DFT results

adsorbed Ir monomer on compressively strained Cu(100) (1.5%, biaxial)
functional: r²SCAN+rVV10
distance to the closest Cu atom at the energetically most favorable site: 2.39 Å
h_ad at the global-minimum site (zero at the clean surface's outermost atom): 1.61 Å
net atomic charge from Bader analysis at the most stable site: -0.50 e
abs(μ_spin) on the adatom (Hirshfeld, lowest site): 0.60 μ_B